{"formula": "ScRh₃", "sg": "Pm3̄m", "case": "at the r2SCAN equilibrium geometry", "xc": "HSE06 + Boltzmann transport with a constant mean free path", "remark": "not checked against measurements", "transverse orbital magnetoresistance Δρ/ρ (averaged over three axes, with field times mean free path at 100 T nm) [%]": 0.67, "transverse orbital magnetoresistance Δρ/ρ (averaged over three axes, with field times mean free path at 1000 T nm) [%]": 28, "longitudinal orbital magnetoresistance Δρ/ρ (averaged over three axes, with field times mean free path at 100 T nm) [%]": 0.20, "longitudinal orbital magnetoresistance Δρ/ρ (averaged over three axes, with field times mean free path at 1000 T nm) [%]": 2.9}
{"formula": "the reaction CH3C(CH)O* + O* → CH3C(C)O* + OH* on Rh(111)", "xc": "optB88-vdW//rev-vdW-DF2", "remark": "not checked against measurements", "reaction energy (each species adsorbed separately) [eV]": 0.36}
{"formula": "the gas-phase dissociative electron attachment e⁻ + TiClI → TiCl⁻ + I", "xc": "B2GP-PLYP-D3(BJ)//ωB97X-D3(BJ)", "remark": "not checked against measurements", "thermochemical threshold energy at 0 K [eV]": 2.57}
{"formula": "HfSiO₄-covered Si(001)", "case": "model's 29 O atoms bonded to one Hf and one Si in the amorphous HfSiO4 in a stack", "xc": "PBEsol on HSE06 geometries", "remark": "atoms' shifts narrowly missed their lab check; one small model of the interface", "mean initial-state O 1s binding-energy shift (relative to the mean line inside the amorphous HfSiO4) [eV]": -0.26, "lowest initial-state O 1s binding-energy shift (relative to the mean line inside the amorphous HfSiO4) [eV]": -0.83, "highest initial-state O 1s binding-energy shift (relative to the mean line inside the amorphous HfSiO4) [eV]": 0.35}
{"formula": "Zn/Hf co-substituted GaN in the layered hexagonal phase, kept flat, with cation-site fractions of 12.5% and 12.5%, respectively", "case": "0 GPa, Ga₃₆Zn₆Hf₆N₄₈ quasirandom supercell, single configuration", "xc": "r2SCAN meta-GGA", "remark": "not checked against measurements", "energy relative to the wurtzite phase [meV per formula unit]": 320.2}
{"formula": "Si-doped ZnO (P63mc, 1.39% of Zn sites substituted, 5.9×10²⁰ cm⁻³)", "case": "periodically repeated neutral dopants, lattice constants fixed at the undoped r2SCAN values, no SOC", "xc": "TASK on r2SCAN geometries", "remark": "not checked against measurements", "dopant scattering potential for electrons (rms matrix element times cell volume, between states 0.40 Å⁻¹ apart and 0.54 eV from the band edge) [eV Å³]": 130}
{"formula": "the reaction (CH3)3CNH* → (CH3)3CN* + H* on Si-terminated Mo3Si(110)", "xc": "optB88-vdW//rev-vdW-DF2", "remark": "not checked against measurements", "reaction energy (each species adsorbed separately) [eV]": 0.22}
{"formula": "1,2,4-triazole adsorbed on amorphous Si2N2O with 1.7 NH2, 3.4 OH and 3.4 NH per nm²", "case": "coverage 0.85 × 10¹⁴ cm⁻², molecular state", "xc": "r2SCAN+rVV10", "remark": "one small patch, and a learned potential made the glass; the surface is metastable, as it has a lower form", "net Bader charge on the adsorbate [e]": 0.03, "vacuum level shift on adsorption [eV]": 0.31}
{"formula": "amorphous SiO₂ surface bearing 4.1 OH groups per nm²", "case": "(cyclopentadienyl)tris(dimethylamido)hafnium adsorbed on a full inhibitor layer of HCOOH (bound by HCOOH + OH* → CHO2* + H2O; 4.1 per nm²), less one molecule per cell,, slab cell with a surface area of 1.45 nm²", "xc": "transition-state theory on rev-vdW-DF2//r2SCAN+rVV10", "remark": "not checked against measurements; one patch of a glass that a learned potential made; the slab has a lower form; with estimated vibrations", "Arrhenius activation energy of molecular desorption (250 °C) [eV]": 0.78, "log10 of the rate constant of molecular desorption in s⁻¹ (150 °C)": 9.7, "log10 of the rate constant of molecular desorption in s⁻¹ (250 °C)": 11.6, "log10 of the rate constant of molecular desorption in s⁻¹ (350 °C)": 12.8}
{"formula": "Ir (iridium)", "sg": "Fm3̄m", "case": "Al randomly substituted for Ir, concentration of 2.9 per 100 host sites", "xc": "LDA on PBEsol geometries", "density of states at the Fermi level [states/(eV atom)]": 0.87}
{"formula": "the gas-phase reaction Al(CH3CH(CH2)CH3)Br2 → Al(CH3)Br2 + CH3CHCH2", "xc": "RPBE//PBE0-D3(BJ)", "remark": "the same calculation in ωB97M-V missed its lab check on main-group barriers", "activation enthalpy at 298 K (one step) [kJ/mol]": 139.6}
{"formula": "pristine Mo(110)", "case": "reaction Mo(CO)6 → Mo(CO)6* (between the inhibitors) at a full inhibitor layer of (dimethylamino)trimethylsilane (bound by SiMe3(NMe2) → SiC5H14N* + ½ H2; 2.0 per nm²), slab cell with a surface area of 1.54 nm²", "xc": "rev-vdW-DF2//r2SCAN+rVV10", "remark": "not checked against measurements; the inhibitors move aside, over an unknown barrier; the top may be a constrained point on the way into the layer", "transition-state energy (relative to the separated reactants) [eV]": 0.58}